Lu2 O7 Ta1 Y1 (Cmcm) (in the LaLu$_2$TaO$_7$ lattice) was studied in r2SCAN meta-GGA (remark: doubtful), where its electron effective mass equals 1.15 electron masses. K1 Sb1 Sr1 (P4/nmm) was studied in HSE06 hybrid DFT, where its electron effective mass equals 0.23 electron masses. Within r2SCAN meta-GGA, Al1 O4 W1 (C2/m) (+2% (100) biaxial strain) (remark: doubtful) is found to have an electron effective mass of 2.55 electron masses. C12H8N2Se4 (P-1) was studied in HSE06+D3(BJ), where its electron effective mass equals 0.52 electron masses. Within BLYP, CdZrN2 (P3m1) is found to have an electron effective mass of 0.24 electron masses. Within HSE06 hybrid DFT, ordered Sc$_{0.5}$Ga$_{0.5}$YN$_2$ (Cmmm) is found to have an electron effective mass of 0.31 electron masses. CS$_2$ (carbon disulphide) (P4$_2$/mnm) (+1.5% (001) biaxial strain) was studied in DFT-LDA, where its electron effective mass equals 0.83 electron masses. Cl1 H1 Mg1 (P6$_3$/mmc) (+1.5% (11$\bar{2}$0) biaxial strain) was studied in DFT-LDA, where its electron effective mass equals 0.38 electron masses. Within BEEF-vdW, PdSiS (Pca21) (remark: doubtful: the gap is so narrow that the bands may be inverted) is found to have an electron effective mass of 0.16 electron masses. Within PBEsol+U+SOC, H6 Na1 Ru1 Sc1 (F$\bar{4}$3m) is found to have an electron effective mass of 0.76 electron masses. Within HLE16, C2H8CaN2O4Te2 (P21/c) (at 8 GPa) (remark: doubtful) is found to have an electron effective mass of 3.01 electron masses. Within r2SCAN+D3(BJ), TlGaSSe (P3m1) is found to have an electron effective mass of 0.11 electron masses. CaIn$_2$O$_4$ (calcium indium oxide) (R$\bar{3}$m) was studied in SCAN+rVV10, where its electron effective mass equals 0.29 electron masses. Hf2 P2 Pd1 Ru1 (I$\bar{4}$2d) was studied in r2SCAN meta-GGA, where its electron effective mass equals 0.45 electron masses. Within DFT (PBEsol), ordered Ga$_{0.2}$Al$_{0.8}$As$_{0.4}$Sb$_{0.6}$ (I$\bar{4}$m2) (remark: doubtful) is found to have an electron effective mass of 0.18 electron masses. Al2 Ba1 Ca1 O5 (Cm) (in the SrCaAl$_2$O$_5$ lattice) was studied in r2SCAN meta-GGA, where its electron effective mass equals 0.56 electron masses.